PBEsol gives BaBe2P2 (space group P-3m1, no. 164) a polycrystalline shear modulus in the Voigt-Reuss-Hill approximation of 38.73 GPa, a VRH Young's modulus of 98.81 GPa, an elastic stiffness coefficient c11 of 137.4 GPa, an elastic stiffness coefficient c12 of 24.31 GPa, an elastic stiffness coefficient c13 of 39.84 GPa and an elastic stiffness coefficient c33 of 190.2 GPa.
PET-MAD-S 1.6 (machine-learned potential) predicts that Pd5Zn (space group P-62m, no. 189) has a polycrystalline shear modulus in the Voigt-Reuss-Hill approximation of 36.36 GPa, a VRH Young's modulus of 101.6 GPa, an elastic stiffness coefficient c11 of 217.2 GPa, an elastic stiffness coefficient c12 of 156.4 GPa, an elastic stiffness coefficient c13 of 119.4 GPa and an elastic stiffness coefficient c33 of 254.5 GPa.
rVV10 gives TiZr3S5Se3 (space group P3m1, no. 156) a polycrystalline shear modulus in the Voigt-Reuss-Hill approximation of 19.10 GPa, a VRH Young's modulus of 48.85 GPa, an elastic stiffness coefficient c11 of 115.4 GPa, an elastic stiffness coefficient c12 of 26.50 GPa, an elastic stiffness coefficient c13 of 12.47 GPa and an elastic stiffness coefficient c33 of 41.57 GPa.
PET-MAD-S 1.6 (machine-learned potential) predicts that Ta2Ti2CN (space group P-3m1) has a polycrystalline shear modulus in the Voigt-Reuss-Hill approximation of 105.4 GPa, a VRH Young's modulus of 269.8 GPa, an elastic stiffness coefficient c11 of 379.3 GPa, an elastic stiffness coefficient c12 of 105.0 GPa, an elastic stiffness coefficient c13 of 115.8 GPa and an elastic stiffness coefficient c33 of 404.5 GPa.
r2SCAN predicts that Ce3GaN (space group Pm-3m, no. 221) (remark: doubtful) has a polycrystalline shear modulus in the Voigt-Reuss-Hill approximation of 46.01 GPa, a VRH Young's modulus of 108.7 GPa, an elastic stiffness coefficient c11 of 130.8 GPa, an elastic stiffness coefficient c12 of 19.93 GPa, an elastic stiffness coefficient c44 of 40.62 GPa and a Poisson's ratio from the Hill-averaged bulk and shear moduli of 0.181.
PBEsol gives InGa3Sb4 (space group Pmm2, no. 25) a polycrystalline shear modulus in the Voigt-Reuss-Hill approximation of 26.11 GPa, a VRH Young's modulus of 66.42 GPa, a Poisson's ratio from the Hill-averaged bulk and shear moduli of 0.272, an empirical-model Hv of 3.943 GPa, a polycrystalline longitudinal elastic wave velocity vl of 3.855 km s⁻¹ and a vt (polycrystal) of 2.158 km s⁻¹.
PET-OMat-S (machine-learned potential) predicts that TaNb3V6Al2 (space group R3m, no. 160) has a polycrystalline shear modulus in the Voigt-Reuss-Hill approximation of 60.51 GPa, a VRH Young's modulus of 162.2 GPa, a max. Γ phonon freq. (computed cell) of 445.9 cm-1, a ΔH_mix relative to Nb2V3Al (R-3m) and Ta2V3Al (R-3m) of -0.649 meV per atom, a Poisson's ratio from the Hill-averaged bulk and shear moduli of 0.340 and a polycrystalline longitudinal elastic wave velocity vl of 5.816 km s⁻¹.
PBEsol predicts that NaAlSTe (space group I212121) has a polycrystalline shear modulus in the Voigt-Reuss-Hill approximation of 11.49 GPa, a VRH Young's modulus of 30.04 GPa, a max. Γ phonon freq. (computed cell) of 432.4 cm-1, a Poisson's ratio from the Hill-averaged bulk and shear moduli of 0.308, a polycrystalline longitudinal elastic wave velocity vl of 3.561 km s⁻¹ and a vt (polycrystal) of 1.877 km s⁻¹.